Computed values

According to r2SCAN, ZnTiN₂ in No. 156 has an energy separation between the two highest valence bands of 0.00 eV.